- Re2P in Pnma: HSE06+D3 energy of formation -0.51 eV/atom